Compound & Symmetry & System & Theory & Remark & Electron affinity χ [eV] \\
\hline
CaCdI4 & C2/m & sheet, 1 layer & TASK & - & 3.4 \\
AgGaS2 & Pmn21 & (010) surface, 15.8 Å film & hybrid DFT (HSE06) & - & 4.7 \\
SnGe & P63mc & (10-10) surface, 15.0 Å film, hydrogen-capped & HSE12s & doubtful: this k-mesh is coarse for a metal & 3.8 \\
TiS3 & - & neutral antisite Ti on the S sublattice (Ti_S) (3-fold site) in a sheet, 32-atom cell & hybrid DFT (HSE06) & doubtful & 4.6 \\
half-Heusler TiIrAs & F-43m & (110) surface, 10.4 Å film & HISS+SOC & - & 3.9 \\
Cd4SnSe5 & No. 139 & (100)-oriented surface, 8.0 Å film & hybrid DFT (HSE06) & - & 3.9 \\
PbCd4Te5 & No. 44 & (100)-oriented surface, 9.2 Å film & DFT-LDA & - & 4.0 \\
Hf2TiS4Se2 & No. 12 & nanosheet, 1 layer & HSE12s & - & 5.2 \\
CsNaPo & No. 129 & (100)-oriented surface, 5.4 Å film & hybrid DFT (HSE06) & - & 1.4 \\
TiSiO4 & P-421m & (100) surface, 6.6 Å film & hybrid DFT (HSE06) & - & 4.9 \\
ScIn4N5 & No. 8 & (010)-oriented surface, 5.3 Å film & hybrid DFT (HSE06) & - & 3.8 \\
CsRbHOCl & No. 8 & (010)-oriented surface, 10.8 Å film & HSEsol & - & 1.7 \\